Simulation summary

Compound, Symmetry, Case, Theory, Mean electron effective mass [electron masses]
ScAlO3, R32, -, DFT (LDA), 1.79
GeBi2Te4, -, "sheet, +0.8% uniaxial strain in its plane, at right angles to a shortest lattice vector", PW91, 0.11